First-principles data

wurtzite-type AlN with lutetium substituted on 16.7% of the cation sites, (0001) film at +3% biaxial strain, one quasi-random Al40Lu8N48 cell by r2SCAN+rVV10 (remark: not checked against measurements) -> clamped static relative permittivity perpendicular to the c axis 9.15, ε$_{∥}$(0) for E ∥ c at fixed strain 11.92
wurtzite AlN with Yb on 16.7% of the cation sites, stress-free, one quasi-random Al40Yb8N48 cell by HSE06 -> clamped static relative permittivity perpendicular to the c axis 8.60, ε$_{∥}$(0) for E ∥ c at fixed strain 10.85
wurtzite GaN with In on 16.7% of the cation sites, (0001) film at 0% biaxial strain, one quasi-random Ga40In8N48 cell by r2SCAN+rVV10 (remark: not checked against measurements) -> clamped static relative permittivity perpendicular to the c axis 10.10, ε$_{∥}$(0) for E ∥ c at fixed strain 11.20
wurtzite ZnO with Cd on 25% of the cation sites, (0001) film at +1% biaxial strain, one quasi-random Zn36Cd12O48 cell by LDA (remark: not checked against measurements; the gap is narrow, which makes responses unsure) -> clamped static relative permittivity perpendicular to the c axis 11.35, ε$_{∥}$(0) for E ∥ c at fixed strain 11.97
wurtzite GaN co-doped with Be (25% of cation sites) and Hf (25% of cation sites), stress-free, one quasi-random Ga24Be12Hf12N48 cell by HSE06 (remark: not checked against measurements) -> clamped static relative permittivity perpendicular to the c axis 12.06, ε$_{∥}$(0) for E ∥ c at fixed strain 18.13
Be-doped wurtzite GaN with 18.8% cation substitution and compensating N vacancies on 6.25% of N sites, stress-free, one quasi-random Ga39Be9N45 cell by HSE06 (remark: not checked against measurements) -> clamped static relative permittivity perpendicular to the c axis 8.80, ε$_{∥}$(0) for E ∥ c at fixed strain 10.11
wurtzite ZnO with Mg on 66.7% of the cation sites, (0001) film at -2% biaxial strain, one quasi-random Mg32Zn16O48 cell by r2SCAN+rVV10 (remark: not checked against measurements) -> clamped static relative permittivity perpendicular to the c axis 6.03, ε$_{∥}$(0) for E ∥ c at fixed strain 6.82
wurtzite Al0.83Sc0.17N with Y on 16.7% of the cation sites, stress-free, one quasi-random Al32Sc8Y8N48 cell by HSE06 -> clamped static relative permittivity perpendicular to the c axis 9.80, ε$_{∥}$(0) for E ∥ c at fixed strain 12.87
wurtzite AlN co-doped with Be (12.5% of cation sites) and Ti (12.5% of cation sites), stress-free, one quasi-random Al36Be6Ti6N48 cell by HSE06 -> clamped static relative permittivity perpendicular to the c axis 9.44, ε$_{∥}$(0) for E ∥ c at fixed strain 12.81
wurtzite-type AlN with lutetium substituted on 33.3% of the cation sites, (0001) film at -3% biaxial strain, one quasi-random Al32Lu16N48 cell by LDA (remark: not checked against measurements) -> clamped static relative permittivity perpendicular to the c axis 9.53, ε$_{∥}$(0) for E ∥ c at fixed strain 11.19
wurtzite AlN co-doped with Ca (16.7% of cation sites) and Sn (16.7% of cation sites), stress-free, one quasi-random Al32Ca8Sn8N48 cell by r²SCAN -> clamped static relative permittivity perpendicular to the c axis 9.51, ε$_{∥}$(0) for E ∥ c at fixed strain 11.24
wurtzite-type Al$_{0.67}$Sc$_{0.33}$N with gallium substituted on 8.33% of the cation sites, (0001) film at +2% biaxial strain, one quasi-random Al28Sc16Ga4N48 cell by PBEsol (remark: not checked against measurements) -> clamped static relative permittivity perpendicular to the c axis 10.47, ε$_{∥}$(0) for E ∥ c at fixed strain 16.56
wurtzite-type ZnO with magnesium substituted on 50% of the cation sites, stress-free, one quasi-random Zn24Mg24O48 cell by r2SCAN+rVV10 (remark: not checked against measurements) -> clamped static relative permittivity perpendicular to the c axis 6.69, ε$_{∥}$(0) for E ∥ c at fixed strain 7.76
wurtzite AlN co-doped with Ca (25% of cation sites) and Si (25% of cation sites), stress-free, one quasi-random Al24Ca12Si12N48 cell by LDA -> clamped static relative permittivity perpendicular to the c axis 11.39, ε$_{∥}$(0) for E ∥ c at fixed strain 12.27
wurtzite Al$_{0.67}$Sc$_{0.33}$N with Ca on 4.17% of the cation sites and O on 4.17% of the anion sites, stress-free, one quasi-random Al30Sc16Ca2N46O2 cell by HSE06 -> clamped static relative permittivity perpendicular to the c axis 9.35, ε$_{∥}$(0) for E ∥ c at fixed strain 14.25
wurtzite GaN with Sr on 12.5% of the cation sites and Hf on 12.5% of the cation sites, stress-free, one quasi-random Ga36Sr6Hf6N48 cell by HSE06 (remark: not checked against measurements) -> clamped static relative permittivity perpendicular to the c axis 11.05, ε$_{∥}$(0) for E ∥ c at fixed strain 12.59
wurtzite AlN with Si on 2.08% of the cation sites and C on 2.08% of the anion sites, stress-free, one quasi-random Al47SiCN47 cell by r2SCAN+rVV10 -> clamped static relative permittivity perpendicular to the c axis 7.83, ε$_{∥}$(0) for E ∥ c at fixed strain 9.27
wurtzite Al0.75Sc0.25N with Zr on 6.25% of the cation sites and compensating vacancies on 2.08% of the cation sites, (0001) film at 0% biaxial strain, one quasi-random Al32Sc12Zr3N48 cell by r2SCAN+rVV10 (remark: not checked against measurements) -> clamped static relative permittivity perpendicular to the c axis 9.64, ε$_{∥}$(0) for E ∥ c at fixed strain 15.10
wurtzite AlN with O on 6.25% of the anion sites and compensating vacancies on 2.08% of the cation sites, (0001) film at -2% biaxial strain, Al47N45O3 cell by LDA (remark: not checked against measurements) -> clamped static relative permittivity perpendicular to the c axis 7.61, ε$_{∥}$(0) for E ∥ c at fixed strain 9.15
hexagonal wurtzite AlN containing scandium on 50% of cation sites, arranged as whole columns along [0001], stress-free, Al24Sc24N48 cell by r2SCAN+rVV10 -> clamped static relative permittivity perpendicular to the c axis 10.21, ε$_{∥}$(0) for E ∥ c at fixed strain 16.32
wurtzite-type AlN with indium substituted on 16.7% of the cation sites, (0001) film at +3% biaxial strain, one quasi-random Al40In8N48 cell by LDA (remark: not checked against measurements) -> clamped static relative permittivity perpendicular to the c axis 9.36, ε$_{∥}$(0) for E ∥ c at fixed strain 10.89
wurtzite Al$_{0.67}$Sc$_{0.33}$N with Ti on 8.33% of the cation sites and C on 8.33% of the anion sites, stress-free, one quasi-random Al28Sc16Ti4C4N44 cell by r2SCAN+rVV10 -> clamped static relative permittivity perpendicular to the c axis 10.51, ε$_{∥}$(0) for E ∥ c at fixed strain 15.61
wurtzite Al$_{0.75}$Sc$_{0.25}$N:Hf with 6.25% cation-site substitution and 2.08% of cation sites vacant for charge compensation, stress-free, one quasi-random Al32Sc12Hf3N48 cell by r2SCAN+rVV10 -> clamped static relative permittivity perpendicular to the c axis 9.45, ε$_{∥}$(0) for E ∥ c at fixed strain 14.90
wurtzite GaN co-doped with Mg (4.17% of cation sites) and Ti (4.17% of cation sites), stress-free, one quasi-random Ga44Mg2Ti2N48 cell by r2SCAN+rVV10 (remark: not checked against measurements) -> clamped static relative permittivity perpendicular to the c axis 9.84, ε$_{∥}$(0) for E ∥ c at fixed strain 11.02